Simulation summary

PET-OMat-S (machine-learned potential) predicts that a (11-20) slab of hexagonal ordered Ta<sub>0.5</sub>Nb<sub>0.5</sub>N (P-6m2, #187) (film 5.9 angstroms in thickness) has a γ<sub>surf</sub> of 2.2 J m⁻².

DFT (PBE) predicts that a (001) slab of rock salt scandium mononitride (film 11.3 angstroms in thickness) has a γ<sub>surf</sub> of 1.2 J m⁻².

Stillinger-Weber (force field) gives a (110) slab of cubic gallium(III) nitride (film 11.1 angstroms in thickness) a γ<sub>surf</sub> of 2.4 J m⁻².

SCAN predicts that a (001) slab of tetragonal gallium bismuthide (P4/nmm, #129) (film 9.4 angstroms in thickness) (remark: doubtful: it includes the strain energy of another functional's geometry) has a γ<sub>surf</sub> of 0.2 J m⁻².